Os3Au/Os(0001) at 225 °C and 1000 Pa; RPBE (remark: counted from water less hydrogen); energy of adsorbed O -0.30 eV
10 µm of 2H-BP, doped to 6e15 cm⁻³; VASP (PBE); breakdown voltage 376 V; peak field at breakdown 0.951 MV/cm; field at which electrons ionise 10⁴ times per cm 1.13 MV/cm; electrons' drift velocity at breakdown 1.04 10⁷ cm/s
Ta2SeS2 (R3m); r2SCAN+rVV10; volume 18.3 Å³ per atom
LaCu5 intermetallic (Cmcm); r2SCAN; energy above competing phases 37 meV/atom; states at Fermi level 0.48 per eV per atom
BAs with 10^18.87 beryllium dopant atoms per cubic centimetre, synthesized at 900 °C with the anion share set to 0.33; VASP (PBEsol with hybrid band edges); log10 of the holes per cm³ 18.87; acceptor level 0.0474 eV; supersaturation -0.166 eV
AgAlP2S6 (C2); rev-vdW-DF2; formation energy -0.47 eV per atom
HfPtGe (Pnma), interstitial H; r2SCAN; binding energy of one added H atom -0.61 eV; volume that one added H atom takes up 2.8 Å³; change of the cell's net moment with one H atom added 0.00 μB
cesium lanthanum oxide (CsLaO2) (P-3m1); r2SCAN; formation energy -2.71 eV per atom
NaGeI3 (R3c); r2SCAN+rVV10; density 4.36 g/cm³; energy above competing phases 42 meV/atom; cohesive energy 2.64 eV/atom
calcium platinum aluminum silicide (CaPtAl4Si2) (P4/mmm); r2SCAN; net magnetic moment 0.00 μB per atom
zinc selenide (ZnSe) (P4/nmm), (001) surface; r2SCAN+rVV10; ionization potential 6.12 eV [experiment: ZnSe (F-43m): ionisation energy = 6.82 eV (vacuum-cleaved surface)]
potassium trichloride (KCl3) (Pbca); r2SCAN+rVV10; computed band gap 2.86 eV
SmOCl (P4/nmm); r2SCAN (remark: 4f moments left out); net magnetic moment 0.00 μB per atom
AcRu2B2 (Fddd); PBE; density 9.46 g/cm³; energy above competing phases -61 meV/atom; cohesive energy 6.39 eV/atom; states at Fermi level 0.46 per eV per atom
NiRhBi2 (P-3m1); r2SCAN; density 11.93 g/cm³; energy above competing phases 83 meV/atom; cohesive energy 3.75 eV/atom; states at Fermi level 0.58 per eV per atom
calcite-type InBO3 (R-3c), (10-14) surface, against: CdTe; HSE06, with the vacuum from r2SCAN+rVV10; ionisation energy by HSE06 8.46 eV; electron affinity by HSE06 3.78 eV
BiIO6 (R3); HSE06; computed least direct gap 2.51 eV
LaMgSn intermetallic (Pnma), (102) surface; r2SCAN; work function 3.01 eV
yttrium gold telluride (YAuTe2) (R-3m); HSE06; computed least direct gap 2.07 eV
Sc2Ni2In (P4/mbm), compare: mixture; BEEF-vdW; formation energy in BEEF-vdW -0.528 eV per atom; spread of the formation energy over BEEF-vdW's ensemble 0.075 eV per atom; spread of the energy above the mixture of its competing phases 32 meV per atom; share of the ensemble in which it lies below the mixture of its competing phases 71 %
tungsten molybdenum carbide (W2MoC3) (P-62m); r2SCAN; computed band gap 0.00 eV
holmium phosphate (HoPO4) (I4_1/amd); PET-OMat corrected by r2SCAN, by classical dynamics (remark: an upper limit); log10 of O's tracer diffusion coefficient (or its upper limit) at 1200 K with 2% of its sites empty, in dynamics under a potential corrected by DFT -8.39 cm²/s; log ionic conductivity of O (or its upper limit) at 1200 K with 2% of its sites empty -2.86 log₁₀ of S/cm
B-doped diamond (C) with a dopant concentration of 10^18.82 cm⁻³, annealed at 700 °C after growth at 1100 °C and a hydrogen pressure of 10^−1 bar; our DFT code (r2SCAN) (remark: hydrogen from H2 or its compound with the anion, whichever gives it the lower chemical potential; an upper limit); log10 of the compensating charge per cm³ 12
CsVB2O6 (Pmn21); r2SCAN; volume 14.5 Å³ per atom
strontium nickel arsenide (SrNi2As2) (I4/mmm), (101) surface, spin-restricted; r2SCAN; work function 4.40 eV
Pd2ZrAl intermetallic (R-3m); r2SCAN; volume 16.9 Å³ per atom
cubic potassium hexafluorosilicate; r2SCAN; density 2.82 g/cm³; energy above competing phases -73 meV/atom; cohesive energy 4.69 eV/atom [experiment: density = 2.665 g/cm³ (cubic, 290 K)]
Sn2Ca6ON (Fm-3m); r2SCAN; formation energy -1.40 eV per atom
double perovskite TiZnNd2O6; r2SCAN; bulk modulus 175 GPa
ScBi2O4Br (P4/mmm); HSE06; computed band gap 2.58 eV
tripotassium phosphate (K3PO4) (Pmmn); r2SCAN; formation energy -2.37 eV per atom [experiment: K3PO4 (Pnma): formation enthalpy = -1950.2 kJ/mol, or -2.5266 eV/atom (298.15 K)]
barium yttrium selenide (BaY2Se4) (Pnma); r2SCAN+rVV10; net magnetic moment 0.00 μB per atom